* Sr4PdPt (P4/mmm): r²SCAN G-modulus 12.8 GPa, E 34.0 GPa, Poisson ratio (ν) 0.33, ρ_calc 5.34 g/cm^3, bulk modulus 33.4 GPa, Ranganathan–Ostoja-Starzewski anisotropy index 5.1
* Nb₂Ru₃Al (Cmmm, No. 65): r²SCAN ε′(633 nm) 18, imaginary dielectric function ε2(633 nm) 25